Compound & Case & Method & Remark & ΔE relative to the polar Pca2_1 phase [meV per formula unit] \\
\hline
tetragonal (P42/nmc) ZrO2 with Y on 12.5% of the cation sites and Ta on 12.5% of the cation sites & stress-free, one quasi-random Zr24Y4Ta4O64 cell & PBEsol & the same calculation in r2SCAN+rVV10 missed its lab check & -7.9 \\
monoclinic (P21/c) ZrO2 with La on 3.12% of the cation sites and F on 1.56% of the anion sites & stress-free, one quasi-random Zr31LaO63F cell & LDA & not checked against measurements & -30.8 \\
monoclinic (P21/c) ZrO2 with Er on 12.5% of the cation sites and compensating vacancies on 3.12% of the O sites & stress-free, one quasi-random Zr28Er4O62 cell & PBEsol & not checked against measurements; a more distorted form of the stress-free polar phase is lower & -44.2 \\
gadolinium and niobium co-doped ZrO$_{2}$, monoclinic P21/c polymorph, 3.12% and 3.12% of cation sites respectively & fully relaxed Zr$_{30}$GdNbO$_{64}$ supercell, one special quasi-random structure & r2SCAN+rVV10 & not checked against measurements & -30.0 \\